Calculated properties

Calculations on HfTaNbAl₉ (Fmm2, orthorhombic) with r²SCAN+SOC yield a calculated band gap of 0.00 eV.
Calculations on Nb₅Ru (P4/mmm, tetragonal) with PET-OMat-S (machine-learned potential) yield an elastic constant C44 of 31.70 GPa, a Poisson's ratio (Hill average) of 0.394, a longitudinal speed of sound in a polycrystal of 5.296 km/s, a transverse speed of sound in a polycrystal of 2.215 km/s and an elastic Debye temperature of 287.1 K.
With HSE06, we obtain for scheelite-type BaWO₄ (I4₁/a, tetragonal) a calculated smallest direct gap of 6.381 eV.
With PBEsol, we obtain for AlW₄ (I4/m, tetragonal) (remark: without LO-TO splitting) a highest zone-center phonon of 315 cm⁻¹.
With Stillinger-Weber (force field), we obtain for Cd₄Hg₂STe₅ (P3m1, trigonal) ((0001) plane strained biaxially by -1%) (remark: without LO-TO splitting) a highest zone-center phonon of 315 cm⁻¹.
With r2SCAN, we obtain for rock-salt ZnTe a density of 6.819 g/cm³, a mean distance to the nearest neighbour of 2.864 Å, a lattice constant a of 5.728 Å and a mean distance from the Zn site to its 6 nearest neighbours of 2.864 Å. In the lab, ZnTe (zincblende, F-43m) shows a density of 5.7 g/cm³.
With TASK, we obtain for Na₂CaGeCl₆ (R3, rhombohedral) a calculated band gap of 5.04 eV.
Calculations on Ca₂HgO₃ (R3̄m, rhombohedral) (at the lattice parameters of Cd₂HgO₃) with PBEsol yield a calculated smallest direct gap of 2.597 eV.
With rMS-RPBEl, we obtain for MnPd2In (Fm-3m) (at 10 GPa) a magnetic moment of 1.09 μB per atom.
With PBEsol, we obtain for V₄AuGa (Cmmm, orthorhombic) a calculated band gap of 0.00 eV.
With PBEsol, we obtain for In4Al2AsBi5 (P3m1) an elastic constant C44 of 16.11 GPa, a Poisson's ratio (Hill average) of 0.300, a longitudinal speed of sound in a polycrystal of 3.142 km/s, a transverse speed of sound in a polycrystal of 1.680 km/s and an elastic Debye temperature of 172.0 K.
Calculations on Ag₂Cu₃Al₂ (C2/m, monoclinic) (-2% [001] uniaxial strain) with r²SCAN-L yield a density of states within about 0.2 eV of the Fermi level of 0.264 states/eV per atom.